r2SCAN50 run on KRbLaBiSe4 in P2/m finished: calculated direct gap E_g,dir = 4.509 eV
MACE-MPA-0 (machine-learned potential) run on Hg4OTe3 in P3m1 finished: wavenumber of the lowest-lying optical phonon at the Brillouin zone centre (negative if imaginary) = -88.49 cm⁻¹